Simulation summary

compound	space group	case	theory	remark	result	experimental value
O4TaY	I-4m2	-	r²SCAN	-	calculated bandgap 3.06 eV	O4TaY (phase not stated): optical gap 5.0 eV (luminescence excitation spectrum)
Ge4SnC3	P3m1	-	HISS+SOC	-	density of states within about 0.2 eV of the Fermi energy 0.108 states/eV per atom	-
Zr4TiNbN6	P3m1	-	r²SCAN-L	doubtful: it includes the strain energy of another functional's geometry	ΔE_f -1.73 eV per atom	-
Au2LaZn2	I4/mmm	+1.5% [001] uniaxial strain	PBEsol	-	lowest zone-center optical phonon frequency (negative if imaginary) 58.80 1/cm	-
C2SiTi	P3m1	-3% [0001] uniaxial strain	PBEsol	-	atomic volume 11.3 A^3/atom	-
LiNSSr2	P4/mmm	-	rMGGAC	-	absorption edge at α = 10 μm⁻¹ 2.777 eV; R at 589 nm 17.73 %; real part of the complex refractive index at 589 nm 2.450; extinction coefficient at 589 nm 0.093; real part of the complex refractive index at 193 nm 1.957; extinction coefficient at 193 nm 0.955	-
GaPtScTi	P4mm	-	PBEsol	-	density of states within about 0.2 eV of the Fermi energy 0.894 states/eV per atom; ⟨v_F⟩ 2.543 10⁵ m/s; VRH shear modulus G 60.36 GPa; aggregate Young's modulus Y (VRH) 157.0 GPa; single-crystal elastic constant C11 183.1 GPa; single-crystal elastic constant C12 84.88 GPa	-
Pb4SeTe3	P4/mmm	-	r²SCAN+rVV10	-	calculated minimum direct band gap 0.566 eV	-
WIr4Al5	P4/mmm	-	HSEsol	-	density of states within about 0.2 eV of the Fermi energy 0.239 states/eV per atom	-
Cu6HgIr2Mg3	R3m	-	r²SCAN	-	density of states within about 0.4 eV of the Fermi energy 0.401 states/eV per atom; ω_max(Γ) of the simulation cell 318.2 1/cm; ΔE_mix vs. R-3m Mg2IrCu3 and R-3m Hg2IrCu3 -20.20 meV per atom	-
CoPt5	P-62m	-	r²SCAN	doubtful: the run may have ended in a false, metastable or unconverged electronic or spin state	density of states within about 0.2 eV of the Fermi energy 1.055 states/eV per atom; spin polarisation in the vicinity of the Fermi level -53.89 %	-
FK3Te	Pm-3m	-	DSH	-	calculated bandgap 4.35 eV	-
CdIn2O6Zn2	R3m	(11-20) biaxial strain, ε_∥ = +3%, ε_⊥ = 0	DSH	-	calculated bandgap 2.65 eV	-
ScIn2AlN4	Amm2	at 15 GPa	HSE06	-	calculated minimum direct band gap 2.744 eV	-
Ca2AuZn3	R-3m	-	PET-MAD-S 1.6 (machine-learned potential)	without LO-TO splitting	highest optical phonon frequency at Γ 207 1/cm	-
KPS	P21/m	-	HSE06	-	calculated minimum direct band gap 1.195 eV; harmonic mean of the directional hole effective masses 0.561 m_0	-
WMoRu3Ir3	Amm2	-	LDA	-	ΔE_f -0.28 eV per atom	-
SrYScTe4	P2/m	+2.4% biaxial strain in the (001) plane, other dimensions held	QSGW	-	calculated minimum direct band gap 1.847 eV	-
Mg2CdZnSeS3	Cm	-	r²SCAN	-	ΔE_f -1.23 eV per atom	-
CaO4Zn3	Pm-3m	-	PBEsol	doubtful	ε(0) 67.2	-
NbRuP	F-43m	-	HSE06	-	atomic volume 16.1 A^3/atom	-
AsBGa2InP3	Cm	-	HSE06	-	calculated bandgap 0.94 eV	-
Al6AuSi2	P-62m	-	HSE06	-	calculated bandgap 0.00 eV	-
PdPtIn2	Fm-3m	-	PBEsol+SOC	-	density of states within about 0.2 eV of the Fermi energy 0.371 states/eV per atom	-